Simulation summary

triclinic Ga2V5S8 in P-1, ISPIN = 1
functional: r²SCAN
density: 4.43 g/cm³
cohesive energy: 4.41 eV/atom
states at Fermi level: 0.681 per eV per atom

beta-TlB3O5
functional: r2SCAN+rVV10
density: 4.97 g/cm³
energy above competing phases: 9 meV/atom
cohesive energy: 6.31 eV/atom

cubic CsVN2 in Fd-3m
functional: r2SCAN+rVV10
density: 4.94 g/cm³
energy above competing phases: -198 meV/atom
cohesive energy: 4.85 eV/atom

La3Ru7 in P-6
functional: r²SCAN
density: 9.13 g/cm³
energy above competing phases: 77 meV/atom
cohesive energy: 5.66 eV/atom
states at Fermi level: 0.73 per eV per atom

CoGe in Pnma
functional: r²SCAN
density: 8.36 g/cm³
cohesive energy: 4.39 eV/atom
lab value: CoGe (Ni3Sn4 type, C2/m): density = 8.24 g/cm³ (pycnometric)

CoPd2Au6Cd9 in C2/m
functional: r²SCAN
density: 12.55 g/cm³
energy above competing phases: 57 meV/atom
cohesive energy: 2.60 eV/atom
states at Fermi level: 0.29 per eV per atom

monoclinic KV3Si6O17 in C2/m
functional: r2SCAN+U+rVV10
density: 3.21 g/cm³
energy above competing phases: 30 meV/atom

orthorhombic BaInAlSi in Ibca
functional: r²SCAN
density: 4.79 g/cm³
cohesive energy: 3.56 eV/atom
states at Fermi level: 0.058 per eV per atom

monoclinic BaTi2Se5 in P2_1/m
functional: r²SCAN
density: 4.98 g/cm³
energy above competing phases: 65 meV/atom
cohesive energy: 4.53 eV/atom
states at Fermi level: 0.41 per eV per atom

Cs2KOsO6 in Pmm2, no spin
functional: r²SCAN
density: 5.26 g/cm³
cohesive energy: 4.16 eV/atom

monoclinic In2SiO5 in C2/c
functional: r²SCAN
density: 5.62 g/cm³
energy above competing phases: 18 meV/atom
cohesive energy: 5.25 eV/atom

infinite-layer SrCuO2 in P4/mmm
functional: r2SCAN+U+rVV10
density: 5.83 g/cm³
energy above competing phases: 0 meV/atom
lab value: SrCuO2 (Cmcm): density = 5.32 g/cm³ (single crystal, X-ray density)

orthorhombic HfGe4Bi5 in Pca2_1
functional: r2SCAN+rVV10
density: 8.93 g/cm³
energy above competing phases: 97 meV/atom
cohesive energy: 3.63 eV/atom
states at Fermi level: 0.22 per eV per atom

tetragonal TiNbWAu in P4/nmm
functional: r²SCAN
density: 12.84 g/cm³
energy above competing phases: 103 meV/atom
cohesive energy: 5.79 eV/atom
states at Fermi level: 0.95 per eV per atom

orthorhombic TaGaC in Cmce
functional: r²SCAN
density: 10.39 g/cm³
energy above competing phases: 46 meV/atom
cohesive energy: 6.55 eV/atom
states at Fermi level: 0.26 per eV per atom

orthorhombic MgRu2Se5 in Pca2_1
functional: r2SCAN+rVV10
density: 6.82 g/cm³
energy above competing phases: 65 meV/atom
cohesive energy: 4.30 eV/atom

tetragonal Hg2GeBi4 in P-42m
functional: r2SCAN+rVV10
density: 9.29 g/cm³
energy above competing phases: 212 meV/atom
cohesive energy: 2.04 eV/atom
states at Fermi level: 0.22 per eV per atom

CuCF6 in C2/m
functional: r2SCAN+rVV10
density: 3.04 g/cm³
energy above competing phases: 69 meV/atom
cohesive energy: 4.04 eV/atom

monoclinic Mg11CoMo12O48 in C2
functional: r2SCAN+U
density: 1.44 g/cm³
energy above competing phases: 84 meV/atom

orthorhombic In2Sn3Si2 in Cmcm
functional: r²SCAN
density: 6.10 g/cm³
energy above competing phases: 123 meV/atom
cohesive energy: 3.29 eV/atom
states at Fermi level: 0.36 per eV per atom

orthorhombic MgMn4Ge3 in Cmcm
functional: r²SCAN
density: 6.36 g/cm³
energy above competing phases: 58 meV/atom
cohesive energy: 3.45 eV/atom
states at Fermi level: 0.41 per eV per atom

cubic MoMn3C in Pm-3m
functional: r²SCAN
density: 8.10 g/cm³
energy above competing phases: 241 meV/atom
cohesive energy: 4.42 eV/atom
states at Fermi level: 0.49 per eV per atom

monoclinic BiTa2S7 in P2_1/m
functional: r2SCAN+rVV10
density: 5.98 g/cm³
energy above competing phases: 78 meV/atom
cohesive energy: 4.87 eV/atom
states at Fermi level: 0.21 per eV per atom

tetragonal LaAg3Sb2 in P4/nmm
functional: r2SCAN+rVV10
density: 8.39 g/cm³
energy above competing phases: 17 meV/atom
cohesive energy: 3.78 eV/atom
states at Fermi level: 0.21 per eV per atom

ZnAl2TaS6 in Cm
functional: r2SCAN+rVV10
density: 4.45 g/cm³
energy above competing phases: 25 meV/atom
cohesive energy: 4.79 eV/atom
states at Fermi level: 0.05 per eV per atom

Li2IrPtCdAl3 in Pmm2
functional: r2SCAN+rVV10
density: 8.55 g/cm³
cohesive energy: 4.35 eV/atom
states at Fermi level: 0.303 per eV per atom

orthorhombic Y2Te2S in Cmcm
functional: r2SCAN+rVV10
density: 5.45 g/cm³
energy above competing phases: 16 meV/atom
cohesive energy: 5.27 eV/atom

orthorhombic Li2(OH)Cl in Pnma
functional: r²SCAN
density: 1.49 g/cm³
energy above competing phases: 3 meV/atom
cohesive energy: 3.73 eV/atom

monoclinic La2SiN2S2 in P2_1
functional: r2SCAN+rVV10
density: 4.87 g/cm³
energy above competing phases: 218 meV/atom
cohesive energy: 5.99 eV/atom

orthorhombic BiPtRhIrO6 in Cccm
functional: r²SCAN
density: 10.94 g/cm³
energy above competing phases: 34 meV/atom
cohesive energy: 4.69 eV/atom
states at Fermi level: 0.34 per eV per atom

rhombohedral In2GeSe2 in R3m
functional: r²SCAN
density: 5.23 g/cm³
energy above competing phases: 3 meV/atom
cohesive energy: 3.29 eV/atom

ErFeZn2 in C2/m
functional: r²SCAN
density: 8.41 g/cm³
energy above competing phases: 55 meV/atom
states at Fermi level: 0.54 per eV per atom